| formula | symmetry | case | functional | result |
|---|---|---|---|---|
| monoclinic Ir1 O4 Rb1 | C2/c | recoil-free γ-ray resonance absorption by iridium-193 | r²SCAN | ΔEQ(Ir) 0.88 mm/s; EFG tensor eigenvalue Vzz for Ir 5.47 ×10²¹ V/m²; quadrupole asymmetry parameter for iridium 0.48 |
| trigonal Ag2 F9 Ni1 Rb3 | P-3m1 | - | HSE06 | max. abs. magnetic moment per Ni atom (within atomic spheres) 1.71 μB; max. abs. magnetic moment per Ag atom (within atomic spheres) 0.61 μB; max. abs. magnetic moment per F atom (within atomic spheres) 0.15 μB |